First-principles data

| crystal | space group | functional | electronic DOS at the Fermi energy [per eV per atom] |
|---|---|---|---|
| orthorhombic Al8Ag3Y3 | Immm | DFT-r2SCAN | 0.30 |
| Fe4RhPt | F-43m | DFT-r2SCAN | 0.48 |
| Au4SnBi | F-43m | DFT-r2SCAN | 0.29 |
| TiV5Mo2 | I4/mmm | DFT-r2SCAN | 1.13 |
| trigonal Hg7K2 | P-3m1 | DFT-r2SCAN | 0.32 |
| orthorhombic CuHf2C | Cmcm | DFT-r2SCAN | 0.47 |
| VRu4Si3 | P4/mmm | DFT-r2SCAN | 0.17 |
| Ba3Mg2Ag4Zn2 | P-3m1 | DFT-r2SCAN | 0.61 |
| triclinic Cu2Te2Se | P-1 | DFT-r2SCAN | 0.22 |
| tetragonal Rh5MgY4 | P4/mmm | DFT-r2SCAN | 0.32 |
| tetragonal AuMo2Nb3 | P4/mmm | DFT-r2SCAN | 0.93 |
| orthorhombic Ga3Ti12Ge | Pmmm | DFT-r2SCAN | 0.88 |
| monoclinic PdIr4La7 | Cm | DFT-r2SCAN | 0.63 |
| cubic AuCo5S8 | F-43m | DFT-r2SCAN | 0.29 |
| orthorhombic Zn2Zr2Sc | Cmcm | DFT-r2SCAN | 0.66 |
| orthorhombic VTi2 | Cmmm | DFT-r2SCAN | 1.18 |